DFT results

Task: estimate the HSE12s result for the (100) surface of tetragonal Nb₆PtGa intermetallic (I4/mmm) (t_film = 7.1 Å).
Answer: work function Φ 4.6 eV

Q: What does GAM give for a (110) film of Sr₂PdAg intermetallic (~13 Å thick, outermost Ag replaced by Cu)?
A: The work function Φ is 2.5 eV.

Q: What does DFT-PBEsol give for the (100) surface of Yb3Co (Pnma) (3.6 Å film)?
A: The work function Φ is 2.8 eV.

Q: What does SOGGA give for the (100) surface of tetragonal calcium ruthenium rhodium carbide (CaRuRhC₂) (I4̄m2) (t_film = 7.4 Å)?
A: The work function Φ is 4.5 eV.

Task: estimate the MVS result for the (100) surface of orthorhombic V₄NiGa intermetallic (Cmmm) (t_film = 7.8 Å).
Answer: work function Φ 4.6 eV

Task: estimate the DFT-r2SCAN result for the (112̄0) surface of rhombohedral potassium titanium sulfide (KTiS₂) (R3m) (t_film = 5.3 Å).
Answer: work function Φ 3.0 eV

Task: estimate the r2SCAN+D3(BJ)-ATM result for the (101̄1) surface of hexagonal aluminum diboride (P6/mmm) (t_film = 10.2 Å) (remark: doubtful).
Answer: work function Φ 4.3 eV

Task: estimate the HSE03 result for a (10-10) film of CoPt intermetallic (~9 Å thick, outermost Pt replaced by Pd).
Answer: work function Φ 4.9 eV

Task: estimate the DFT-PBEsol result for the (110) surface of Ir8Cu (I4/mmm) (22.9 Å film).
Answer: work function Φ 5.7 eV

Task: estimate the optB86b-vdW result for a (110) film of MgZrPd2 (about 9 Å thick, with Sn for the outermost Mg).
Answer: work function Φ 4.3 eV

Task: estimate the DFT-r2SCAN result for a (100) film of LaAg2Zn2 (about 8 Å thick (on the ordered crystal's own axes), with Cu for the outermost Ag).
Answer: work function Φ 3.4 eV

Q: What does DFT-PBEsol give for the (11-20) surface of HgAs2 (P-3m1) (11.1 Å film) (remark: doubtful)?
A: The work function Φ is 4.4 eV.

Task: estimate the HSE12s result for the point defect Bi_Ta in a sheet of TaHf₂SSe₅ (1 in every 5 substituted).
Answer: work function Φ 5.0 eV

Q: What does DFT-r2SCAN give for the (001) surface of monoclinic Y₅Ir₂ intermetallic (C2/c) (t_film = 7.1 Å)?
A: The work function Φ is 3.1 eV.

Task: estimate the r2SCAN+SOC result for the (110) surface of tetragonal Zr₄PtCu intermetallic (P4/mmm) (t_film = 7.0 Å).
Answer: work function Φ 3.8 eV

Task: estimate the DFT-HSE06 result for the (001) surface of BaSrGe3 (Cmcm) (8.4 Å film).
Answer: work function Φ 3.1 eV

Task: estimate the DFT-HSE06 result for the (100) surface of tetragonal yttrium iridium silicide (Y₂IrSi₂) (P4/mbm) (t_film = 6.4 Å).
Answer: work function Φ 3.5 eV

Task: estimate the HISS result for the (11-20) surface of V3Cr4 (R3m) (8.1 Å film).
Answer: work function Φ 4.9 eV

Q: What does DFT-PBEsol give for the (100) surface of tetragonal barium oxide (Ba₅O₄) (I4/m) (t_film = 8.7 Å)?
A: The work function Φ is 2.1 eV.

Task: estimate the DFT-PBEsol result for the (001) surface of orthorhombic titanium vanadium germanide (TiVGe) (Pnma) (t_film = 16.0 Å).
Answer: work function Φ 4.3 eV

Task: estimate the v2-sregTM result for the (100) surface of tetragonal strontium rhodium cobalt silicide (SrRhCoSi₂) (I4̄m2) (t_film = 8.0 Å).
Answer: work function Φ 3.9 eV

Task: estimate the DFT-PBEsol result for the (100) surface of tetragonal Al₂MgGeN₄ (I4̄2m) (t_film = 4.5 Å).
Answer: work function Φ 5.8 eV

Q: What does DFT-r2SCAN give for the (10-11) surface of Ta3In2Se6 (R32) (5.0 Å film) (remark: doubtful)?
A: The work function Φ is 4.4 eV.

Q: What does DFT-PBEsol give for the (112̄0) surface of rhombohedral barium palladium germanide (BaPdGe₂) (R3̄m) (t_film = 4.3 Å)?
A: The work function Φ is 3.2 eV.